IrAl (Pm-3m), vacancy-mediated migration of K, substituting for Al, as a complex with a vacant Al site by DFT-r2SCAN (remark: not checked against measurements; the ideal crystal is unstable in this method; may not be converged with the cell's size) => solute-vacancy binding energy (positive if they attract) -0.33 eV
Ni2Si (Pnma), Nb migration by the vacancy mechanism, on Ni's site, paired with a vacancy of Ni, axes b < a < c by optB86b-vdW on r2SCAN geometries (remark: not checked against measurements) => solute-vacancy binding energy (positive if they attract) 0.23 eV
MoN (Pnma), vacancy-mediated migration of Os, substituting for Mo, with an Mo vacancy partner, cell setting b < c < a by RPBE on r2SCAN geometries (remark: not checked against measurements; the perfect host can distort, which makes this less sure) => solute-vacancy binding energy (positive if they attract) 0.35 eV
V2AlC (P63/mmc), vacancy-mediated migration of Sc, substituting for Al, as a complex with a vacant Al site by optB86b-vdW on r2SCAN geometries (remark: not checked against measurements) => solute-vacancy binding energy (positive if they attract) 0.00 eV
WC (P-6m2), Fe migration by the vacancy mechanism, on W's site, paired with a vacancy of W by DFT-r2SCAN (remark: not checked against measurements) => solute-vacancy binding energy (positive if they attract) 0.22 eV
TiC (Fm-3m), vacancy-mediated migration of Be, substituting for Ti, as a complex with a vacant Ti site by DFT-r2SCAN (remark: not checked against measurements) => solute-vacancy binding energy (positive if they attract) 1.34 eV
ZrSi2 (Cmcm), vacancy-mediated migration of Al, replacing Si, paired with a vacancy on the Si sublattice, axis lengths c < a < b by RPBE on r2SCAN geometries (remark: not checked against measurements) => solute-vacancy binding energy (positive if they attract) -0.08 eV
Nb2N (P-31m), Sb migration by the vacancy mechanism, on Nb's site, paired with a vacancy of Nb by RPBE on r2SCAN geometries (remark: not checked against measurements; the host rearranges differently round the pair and the lone vacancy) => solute-vacancy binding energy (positive if they attract) 1.33 eV
TiB2 (P6/mmm), Cd migration by the vacancy mechanism, on Ti's site, paired with a vacancy of Ti by RPBE on r2SCAN geometries (remark: not checked against measurements; may not be converged with the cell's size) => solute-vacancy binding energy (positive if they attract) 0.09 eV
RhSi (Pnma), Mn migration by the vacancy mechanism, on Rh's site, paired with a vacancy of Rh, axes b < a < c by DFT-r2SCAN (remark: not checked against measurements) => solute-vacancy binding energy (positive if they attract) 0.21 eV
NbC (Fm-3m), vacancy-mediated migration of Zr, substituting for Nb, as a complex with a vacant Nb site by PBEsol on r2SCAN geometries (remark: not checked against measurements; the ideal crystal is unstable in this method) => solute-vacancy binding energy (positive if they attract) -0.05 eV
NbSi2 (P6222), vacancy-mediated migration of W, substituting for Nb, as a complex with a vacant Nb site by DFT-r2SCAN (remark: not checked against measurements) => solute-vacancy binding energy (positive if they attract) 0.23 eV
AuAl2 (Fm-3m), vacancy-mediated migration of Ni, substituting for Al, as a complex with a vacant Al site by RPBE on r2SCAN geometries (remark: not checked against measurements) => solute-vacancy binding energy (positive if they attract) 0.33 eV
RuSi (Pm-3m), vacancy-mediated migration of Cu, substituting for Si, as a complex with a vacant Si site by DFT-r2SCAN (remark: not checked against measurements; may not be converged with the cell's size) => solute-vacancy binding energy (positive if they attract) -0.32 eV
V2N (P-31m), vacancy-mediated migration of Rh, substituting for V, as a complex with a vacant V site by DFT-r2SCAN (remark: not checked against measurements) => solute-vacancy binding energy (positive if they attract) 0.49 eV
Ti2N (P42/mnm), vacancy-mediated migration of Nb, substituting for Ti, as a complex with a vacant Ti site by optB86b-vdW on r2SCAN geometries (remark: not checked against measurements) => solute-vacancy binding energy (positive if they attract) 0.18 eV
Mo2C (Pbcn), vacancy-mediated migration of Ta, on the Mo site, paired with a V_Mo, axes a < c < b by optB86b-vdW on r2SCAN geometries (remark: not checked against measurements) => solute-vacancy binding energy (positive if they attract) 0.02 eV
HfN (Fm-3m), vacancy-mediated migration of Nb, substituting for Hf, as a complex with a vacant Hf site by optB86b-vdW on r2SCAN geometries (remark: not checked against measurements) => solute-vacancy binding energy (positive if they attract) 0.04 eV
NiAl (Pm-3m), vacancy-mediated migration of Ru, starting from Ru_Al + V_Al, lowest-energy pair with Ru moved to the Ni site by RPBE on r2SCAN geometries (remark: not checked against measurements; a lower, disordered structure isn't counted) => solute-vacancy binding energy (positive if they attract) 0.46 eV
VN (P-6m2), vacancy-mediated migration of Pt, substituting for V, as a complex with a vacant V site by RPBE on r2SCAN geometries (remark: not checked against measurements; a structure wasn't relaxed in its final electronic state) => solute-vacancy binding energy (positive if they attract) 1.06 eV
ZrC (Fm-3m), vacancy-mediated migration of Cd, substituting for Zr, as a complex with a vacant Zr site by optB86b-vdW on r2SCAN geometries (remark: not checked against measurements) => solute-vacancy binding energy (positive if they attract) 3.30 eV
W2C (P-31m), vacancy-mediated migration of Zn, substituting for W, as a complex with a vacant W site by PBEsol on r2SCAN geometries (remark: not checked against measurements) => solute-vacancy binding energy (positive if they attract) 0.09 eV
Nb4N3 (I4/mmm), vacancy-mediated migration of Bi, substituting for Nb, as a complex with a vacant Nb site by optB86b-vdW on r2SCAN geometries (remark: not checked against measurements; the host rearranges differently round the pair and the lone vacancy) => solute-vacancy binding energy (positive if they attract) 2.01 eV
RuTi (Pm-3m), vacancy-mediated migration of Na, substituting for Ru, as a complex with a vacant Ru site by RPBE on r2SCAN geometries (remark: not checked against measurements) => solute-vacancy binding energy (positive if they attract) 0.05 eV